r2SCAN+D3(BJ) predicts that Bi8Te3S9 (Pm) (remark: doubtful: the cell and its end members may not have kept one structure) has an energy of mixing from Bi2S3 and Bi2Te3 in the Pnma structure of 21.66 meV/atom.